Simulation summary

crystal, space group, theory, result
Nb4SiC2P, "P-6m2, hexagonal", DFT (r2SCAN), minimum Nb–C interatomic distance 2.22 Å; minimum Nb–P interatomic distance 2.57 Å; minimum Nb–Si interatomic distance 2.65 Å
MnV5O12 (manganese vanadium oxide), "C2, monoclinic", r2SCAN+U, minimum V–O interatomic distance 1.65 Å; minimum Mn–O interatomic distance 2.06 Å